According to HSE06-D3//r2SCAN+rVV10, AlMe2Cl adsorbed on fluorinated bixbyite In2O3(111), with 10.1 F per nm² (0.56 intact molecules per nm²) (remark: not checked against measurements; one of several forms of this termination; counts from the monomer, though the vapour can be largely dimers; a bond of the surface opens) has a binding energy to the surface (negative if bound) of -2.52 eV. According to HSE06 on r2SCAN geometries, an O atom (bonded to 2 In and 2 Zn; 3.02 Å from the defect) at an O vacancy (charge +2; the missing O was bonded to 1 In, 1 Ga and 1 Zn; nearest metals Zn at 2.1 Å, Ga at 2.4 Å, In at 2.5 Å, In at 3.0 Å and Zn at 3.0 Å) in a-In–Ga–Zn–O with cation ratio In:Ga:Zn = 4:2:3 (remark: such values missed their lab check; a learned potential made the glass; the sign means little, as η is near 1) has a ¹⁷O quadrupole coupling C_Q (eQV_zz/h) of -2.61 MHz. At the r2SCAN level, the H_i-O_S associate in molybdenite (MoS2) in P63/mmc, hexagonal (2H polytype, at the measured lattice, charge +1, C3v symmetry, local vibrational mode: the highest of 3, mainly a stretch of O-H) shows a single-mode anharmonic fundamental ν01 of 3422 1/cm, a first overtone ν02 (anharmonic) of 6645 1/cm, an anharmonically corrected fundamental band position after H-to-D exchange of 2531 1/cm, a hydrogen-to-deuterium ratio of anharmonic vibrational wavenumbers of 1.352 and an anharmonic frequency shift relative to the harmonic value of -5.2 %. According to harmonic transition-state theory on r2SCAN+rVV10//rev-vdW-DF2, the reaction SiH2I2* → SiHI2* + H* on Si-terminated NiSi2(111) (remark: the same calculation in rev-vdW-DF2 missed its lab check on barriers) has a log10 of the forward rate constant in s⁻¹ at 200 °C of 5.9, a log10 of the forward rate constant in s⁻¹ at 300 °C of 7.1, a log10 of the forward rate constant in s⁻¹ at 400 °C of 8.0, a 300 °C reverse rate constant per site at unit coverages, log10(k/s⁻¹) of -2.1 and a base-10 logarithm of the reactive sticking coefficient at 300 °C of -5.3. According to r2SCAN-D4/SMD//B3LYP-D4, Ge-Si bond breaking by OH⁻(aq) in SiGe modeled as a GeH2(SiH3)-SiH3 cluster (explicit solvation by 3 extra waters, 1 molar etchant, direct channel, not via an adduct) (remark: this method missed its lab check; no saddle was found, so a constrained structure stands in for it) has a free energy of activation for the first step (Ge–O bond formation with Ge–Si bond scission and H transfer) measured from the separated reactants at 25 °C of 127.5 kJ/mol. At the transition-state theory on rev-vdW-DF2//r2SCAN+rVV10 level, the reaction O-[C3H9Si]* + HfCl4 → O-HfCl3* + [C3H9Si]Cl at a full inhibitor layer of (dimethylamino)trimethylsilane (bound by SiMe3(NMe2) + H* → SiC3H9* + C2H7N; 3.9 per nm²), less one molecule per cell, on amorphous Ta2O5 with 4.7 OH per nm² (1.27 nm² cell, gas at 10 Pa) (remark: not checked against measurements; one patch of a glass that a learned potential made; the slab has a lower form; with estimated vibrations) shows a log₁₀ of the net reaction rate per surface site (s⁻¹) at 150 °C, side reactions ignored of -17.5, a log₁₀ of the net reaction rate per surface site (s⁻¹) at 250 °C, side reactions ignored of -14.2 and a log₁₀ of the net reaction rate per surface site (s⁻¹) at 350 °C, side reactions ignored of -12.0. At the r2SCAN+rVV10 level, wurtzite AlN with Si on 6.25% of the cation sites and compensating vacancies on 2.08% of the cation sites ((0001) film at 0% biaxial strain, one quasi-random Al44Si3N48 cell) shows a V/N_cation of 20.59 Å^3, an axial ratio of 1.604, a mean wurtzite internal parameter u of 0.3816 and an average biaxial film stress σf (compressive negative) of 0.0 GPa. According to r2SCAN+rVV10, SiCl4 adsorbed on bare amorphous HfO2 (coverage 0.84 per nm², intact) (remark: not checked against measurements; one small patch, and a learned potential made the glass; at best metastable, as a reacted form is lower in r2SCAN+rVV10) has a binding energy to the surface (negative if bound) of -1.58 eV. At the r2SCAN level, HfO2:Sc (Pca2₁, 6.25% cation-site substitution, 1.56% of O sites vacant for charge balance) ((111) film, εxx = εyy = -1%, single SQS cell (Hf30Sc2O63)) (remark: not checked against measurements) shows a calculated Eg (counting any defect levels) of 3.97 eV. According to r2SCAN + Boltzmann transport with a constant mean free path, Rb3Au7 in Cmmm, orthorhombic (structure optimized with r2SCAN, axes chosen so that b > c > a) (remark: not checked against measurements) has an orbital magnetoresistance with the field perpendicular to the current (three-axis average, field × mean free path = 100 T nm) of 2.3 %, an orbital magnetoresistance with the field perpendicular to the current (three-axis average, field × mean free path = 1000 T nm) of 61 %, a three-axis-averaged longitudinal orbital magnetoresistance at Bλ = 100 T·nm of 0.86 % and a three-axis-averaged longitudinal orbital magnetoresistance at Bλ = 1000 T·nm of 17 %. At the r2SCAN level, interstitial Ge (Ge_i) diffusion in GaN (path: the lowest for long-range travel within one plane, charge +2) (remark: not checked against measurements) shows a migration barrier of 0.77 eV. At the transition-state theory on optB88-vdW//r2SCAN+rVV10 level, the reaction [C4H9S]* + Mo(C6H6)2 → [C4H9S]Mo(C6H6)* + C6H6 at a full inhibitor layer of butanethiol (bound by BuSH → C4H9S* + ½ H2; 5.6 per nm²) on clean TiN(100) surface (1.78 nm² slab cell, gas phase at 10 Pa) (remark: not checked against measurements; a structure isn't fully relaxed; from a constrained structure, not a true saddle; its electronic state is in doubt; the reference layer relaxed to a lower form; with estimated vibrations) shows a decadic logarithm of the reaction probability per incident molecule at 250 °C of -55.2. At the r2SCAN level, an O atom (bonded to 2 Ga and 1 Zn; 3.56 Å from the defect) at interstitial H (charge -1; as a hydroxyl; nearest metals Ga at 2.5 Å, Ga at 2.6 Å, Ga at 2.9 Å, Ga at 3.0 Å and Zn at 3.2 Å) in amorphous In-Ga-Zn oxide (In:Ga:Zn = 1:2:1) (remark: such values missed their lab check; a learned potential made the glass; metals trap two of the electrons, and in HSE06 such forms are almost never as stable as charge +1) shows a ¹⁷O quadrupole coupling C_Q (eQV_zz/h) of 5.09 MHz and an electric field gradient asymmetry parameter of 0.37. At the r2SCAN level, Rh_Hf in HfZrO4 in Pc, monoclinic (atomically ordered alloy, global-minimum geometry for each charge state q) (remark: not checked against measurements) shows an Ω_rel for q = +1 with EF at the valence-band maximum of 0.6 Å^3 and an Ω_rel for q = +1 with EF at the conduction-band minimum of 2.7 Å^3. According to optB88-vdW//r2SCAN+rVV10, the reaction [C2H3O2]* + Ru(EtCp)(NC4H4) → EtCp* + [C2H3O2]Ru(NC4H4) (Ru(EtCp)(NC4H4) = (ethylcyclopentadienyl)(pyrrolyl)ruthenium) at a full inhibitor layer of acetic acid (bound by AcOH + NH2* → C2H3O2* + NH3; 4.3 per nm²), less one molecule per cell, on a-Si3N4 slab terminated by NH2 (4.3 nm⁻²) and NH (4.3 nm⁻²) (in-plane cell area 1.16 nm²) (remark: not checked against measurements; from a constrained structure, not a true saddle; its edge-sharing tetrahedra may be unusually reactive; one patch of a glass that a learned potential made; the slab has a lower form) has an energy of the transition state with respect to the separated reactants of 3.87 eV and an energy barrier with respect to the adsorbed state of 5.11 eV. At the RPBE level, platinum grain-boundary diffusion along the CSL Σ5 (310)[001] symmetric tilt boundary in face-centred cubic copper (remark: the same calculation in r2SCAN missed its lab check) shows a diffusion activation energy along [001], including any defect formation of 1.07 eV, a diffusion activation energy along [1-30], including any defect formation of 1.21 eV, a minimum activation energy over directions, referenced to bulk diffusion of -0.98 eV and a minimum Qgb plus segregation energy, relative to lattice diffusion of -1.18 eV. According to r2SCAN, an O atom (bonded to 4 Ga; to 2 Ga and 1 Zn without the defect; 2.55 Å from the defect) at interstitial H (charge -1; as H on metal; nearest metals Zn at 1.6 Å, Ga at 2.2 Å, Ga at 2.4 Å, Ga at 2.9 Å and Ga at 3.0 Å) in amorphous Ga-Zn oxide (Ga:Zn = 1:1) (remark: such values missed their lab check; a learned potential made the glass; usually not the lowest form at this charge; the sign means little, as η is near 1) has a ¹⁷O quadrupole coupling C_Q (eQV_zz/h) of -2.23 MHz and an electric field gradient asymmetry parameter of 0.92. According to HSE06 on r2SCAN geometries, 4H-SiC (P63mc) doped with nitrogen to 1.0×10²¹ cm⁻³ (2.08% of the silicon sites) (periodically repeated neutral dopants, h site coordinated by 4 C, r2SCAN lattice constants of the pristine host, site symmetry 3m, no SOC) (remark: not checked against measurements; another form is close in energy, and other methods may prefer it; one dopant per cell can't show mixed charge states) has a number of free carriers per dopant atom in the host bands of 0.00. According to transition-state theory on r2SCAN+rVV10, the reaction H2 → H* + H* (with one H going to the surface's O) on W(110) surface covered by half a monolayer of oxygen on triply coordinated sites in a (2×1) pattern (1.13 nm² slab cell, gas phase at 10 Pa) (remark: this method missed its lab check on barriers; a lower path may exist; with estimated vibrations) has a log10(A / s⁻¹) for the reaction from the adsorbed state at 250 °C of 10.4 and a log10[k(250 °C)/s⁻¹] for the adsorbed precursor state reacting of 2.9. According to transition-state theory on r2SCAN+rVV10, RuO4 adsorbed on a full inhibitor layer of acetylacetone (enol) (bound by Hacac → C5H7O2* + ½ H2; 2.5 per nm²) on bare Ru(0001) (1.57 nm² cell, gas at 10 Pa) (remark: not checked against measurements; with estimated vibrations) has a log10(equilibrium coverage) of the molecularly adsorbed species at 250 °C, as a fraction of sites and with reactions neglected of 0.0. At the r2SCAN level, the Ge_Al-Cl_O associate in alpha-Al2O3 (charge state 0) (remark: such values missed their lab check) shows an initial-state ΔEB(O 1s), defective minus perfect crystal, for a single atom 2.2 Å from the defect centre (lower signed value of 2 site types there) of -0.67 eV, an initial-state O 1s core-level shift (CLS, binding-energy scale) from pristine bulk for one atom in the shell 2.2 Å from the defect center, higher in value of the shell's 2 site classes of -0.36 eV, an initial-state ΔEB(O 1s), defective minus perfect crystal, for a single atom 2.3 Å from the defect centre (lower signed value of 2 site types there) of -0.46 eV, an initial-state O 1s core-level shift (CLS, binding-energy scale) from pristine bulk for one atom in the shell 2.3 Å from the defect center, higher in value of the shell's 2 site classes of -0.37 eV, an O 1s binding energy shift relative to defect-free bulk in the initial-state approximation (single atom 2.8 Å from the defect centre) of 0.05 eV and an O 1s binding energy shift relative to defect-free bulk in the initial-state approximation (single atom 3.0 Å from the defect centre) of -0.26 eV. At the ωB97M-V//ωB97X-D3(BJ) level, gaseous SbEtCl (name: chloro(ethyl)antimony) (remark: not checked against measurements) shows an EA_ad of 1.45 eV. According to r2SCAN+rVV10, wurtzite AlN co-doped with B (16.7% of cation sites) and Gd (16.7% of cation sites) (unstressed, disorder represented by a single Al32B8Gd8N48 quasirandom cell) (remark: this method missed its lab check) has a kt^2 of 7.1 %. According to r2SCAN+rVV10, an isolated slab with 8 metal-atom layers built from bulk P21/c ZrO2 in the (110) orientation (after replacement of 3 O with 3 NH per 39 Å² on each of the two surfaces) (remark: not checked against measurements) has a mean bond length of N bound to 4 cations (inside the film) of 2.14 Å and a mean Bader charge of N bound to 4 cations (inside the film) of -1.66 e.